crystal & symmetry & case & functional & remark & result & expt. \\
\hline
NaCdSb & Pnma & Cd-site Cu (Cu$_\text{Cd}$), 1 in 8 & r²SCAN+rVV10 & - & ΔE$_{sub}$ 0.83 eV & - \\
Sn$_3$SiGe$_8$ & P31m & - & GFN1-xTB (tight binding) & - & polycrystalline longitudinal sound velocity 4.410 km s⁻¹; v$_t$ (polycrystal) 2.236 km s⁻¹; Θ$_D$ (elastic) 252.1 K & - \\
Ga3SbTe6 & - & sheet & PW91 & doubtful & EA 4.63 eV & - \\
CaRuO3 & Pnma & (100) surface, 8.3 Å film & DFT-r2SCAN & - & DOS spin polarization near E$_F$ -98.59 %; maximum spin magnetic moment on a single atom 1.057 μ_B & - \\
Nb$_2$CN & P3m1 & (11$\bar{2}$0) surface, 8.1 Å film & DFT-PBE & - & calculated band gap 0.00 eV & - \\
CsKNaAlH$_6$ & F$\bar{4}$3m & - & HSE06@PBE & - & calculated band gap 3.33 eV & - \\
Cd$_2$SbAuTe$_5$ & P3m1 & - & PBE+D3(BJ) & - & a-axis lattice constant 4.215 angstrom; cell length c 16.07 angstrom & - \\
Cd3SSe2 & P-3m1 & Sb substituting for S, 1 in 4 & DFT-r2SCAN & doubtful: the average over energy may be far from the value at the Fermi level itself, and can even change the other way & D(E) averaged from about 0.4 eV below to about 0.4 eV above E$_F$ 0.240 states/eV per atom & - \\
MnCoSb$_6$ & C2/m & neutral Co on the Mn site (Co$_\text{Mn}$), 32-atom cell, from the pure elements & DFT-r2SCAN & doubtful: it includes the strain energy of another functional's geometry & energy of formation -0.76 eV & - \\
BN & P$\bar{6}$m2 & two-dimensional structure, 2 layers & non-SCC DFTB+LJ (tight binding) & - & m$_e$* 0.53 m₀ & - \\
Ga2Se2Te & R-3m & sheet, 1 layer & optB88-vdW & doubtful: it includes the strain energy of another functional's geometry & formation energy from the elements -0.30 eV per atom & - \\
RuCuAl4 & I422 & (100) surface, 8.9 Å film & DFT-PBE & - & D(E) averaged from about 0.2 eV below to about 0.2 eV above E$_F$ 0.563 states/eV per atom & - \\
AgPAsI & Pmm2 & As-site S (S$_\text{As}$), 1 in 8 & r²SCAN+rVV10 & - & D(E) averaged from about 0.4 eV below to about 0.4 eV above E$_F$ 0.286 states/eV per atom & - \\
inverse perovskite Ca$_3$PbO & - & Pb-site Cd (Cd$_\text{Pb}$), 1 in 8 & DFT-PBEsol & - & maximum spin magnetic moment on a single atom 0.005 μ_B & - \\
CoCrFeO$_4$ & Imma & - & PBE+U & not the ground state & maximum spin magnetic moment on a single atom 4.224 μ_B & - \\
Fe$_3$Co$_2$Al & P4/mmm & (110) surface, 3.9 Å film & DFT-r2SCAN & doubtful: it includes the strain energy of another functional's geometry & surface formation energy 2.13 J/m2 & - \\
Mo3CrN4 & P-6m2 & - & PET-OMat-S (machine-learned potential) & - & bulk modulus B$_0$ 321 GPa & - \\
Al3P2As & P3m1 & (11-20) surface, 7.8 Å film & PBE+D3(BJ) & doubtful: it includes the strain energy of another functional's geometry & surface formation energy 1.08 J/m2 & - \\
MoFeAl & I4mm & - & DFT-PBEsol & - & bulk modulus B$_0$ 217 GPa & - \\
SnGe$_2$O$_6$ & C2/c & Sn-site vanadium, 1 in 4 & PBE0+D3(BJ)-ATM & doubtful & calculated widest band gap in the vicinity of the Fermi level 3.778 eV & - \\
Ta$_2$O$_5$ & Cmmm & neutral O self-interstitial (O$_\text{i}$), 28-atom cell & HSE06@PBE & - & calculated widest band gap in the vicinity of the Fermi level 4.013 eV; calculated energy separation between the highest filled and lowest empty states 4.013 eV & undoped Ta2O5 (phase not stated): band gap 4.0 eV \\
PdTaNbS$_6$ & Cm & two-dimensional structure, 1 layer & PBE+D3(BJ) & - & cleavage energy 0.52 J/m2 & - \\
Sc2InAl2N5 & R3m & neutral In vacancy, 40-atom cell, from the pure elements & DFT-r2SCAN & doubtful: it includes the strain energy of another functional's geometry & energy of formation 4.60 eV & - \\
Ga$_2$TeSe & P$\bar{3}$m1 & two-dimensional structure, 3 layers & revPBE+D3(BJ) & doubtful & ionization energy 4.70 eV & - \\